crystal & space group & case & theory & remark & result \\
\hline
AgLaMgP₂ & P3m1 & - & DFT-LDA & - & hole eff. mass (directional harmonic avg.) 0.347 m_e; isotropic shear modulus μ (Hill approximation) 47.04 GPa; E_VRH 119.3 GPa; C11 158.0 GPa; C12 49.54 GPa \\
V₂PbSrO₈ & P3̄ & - & DFT (PBEsol) & - & lowest zone-centre optic mode frequency (negative when imaginary) -63.95 cm^-1; average electronic part of the relative permittivity 4.090; long-wavelength index of refraction (isotropic average) 2.022; n_e − n_o -0.068 \\
Hg₄Zn₂Se₅Te & P3m1 & - & PET-OMAD-S (machine-learned potential) & without LO-TO splitting & top zone-centre optical mode 215 cm^-1 \\
Sc₂O₂Se & P3̄m1 & uniaxial [0001] strain of -2% & DFT (r2SCAN) & - & lowest zone-centre optic mode frequency (negative when imaginary) 159.1 cm^-1 \\
Tl₂Ba₂O₅ & Ima2 & - & N12 & - & lowest zone-centre optic mode frequency (negative when imaginary) -189.2 cm^-1 \\
chalcopyrite beryllium silicon nitride & - & - & HISS & - & calculated lowest direct band-gap energy E_dir 5.660 eV \\
FeCaSrBaO₆ & F4̄3m & - & DFT-LDA & - & average DOS within approximately ±0.2 eV of the Fermi level 0.402 states/eV per atom; spin polarization ratio near the Fermi energy -84.79 %; maximum local spin moment 2.248 μB \\
TlAgGeSe₄ & I4̄ & - & PET-OMat-S (machine-learned potential) & - & ΔH_f -0.23 eV atom⁻¹ \\
FeLa₃Sb & P4mm & - & MACE-MPA-0 (machine-learned potential) & without LO-TO splitting & top zone-centre optical mode 120 cm^-1 \\
La2Ge2Te & R-3m & - & HSEsol+SOC & - & average volume per atom 27.1 Å³ per atom \\
PdPt₂Y & Cmmm & - & DFT-LDA & - & average DOS within approximately ±0.4 eV of the Fermi level 0.691 states/eV per atom \\
Zn₃CuBa & I4mm & - & PET-OMAD-S (machine-learned potential) & doubtful: it relaxed to a cell whose proportions differ from the given one's by over 8% & isotropic shear modulus μ (Hill approximation) 12.09 GPa; E_VRH 33.61 GPa; C11 80.92 GPa; C12 21.36 GPa; C13 48.62 GPa; C33 59.35 GPa \\
Nb₃HfN₄ & Pmm2 & - & DFT (PBEsol) & - & average volume per atom 10.7 Å³ per atom \\
RuHfI₆ & P3̄1m & - & vdW-DF & - & calculated E_gap 1.13 eV \\
Sc₃Se₂Te₂ & C2/m & - & hybrid DFT (HSE06) & - & lowest zone-centre optic mode frequency (negative when imaginary) 74.79 cm^-1 \\
Al₂InNAs₂ & Cm & under 12 GPa pressure & hybrid DFT (HSE06) & - & average volume per atom 17.3 Å³ per atom \\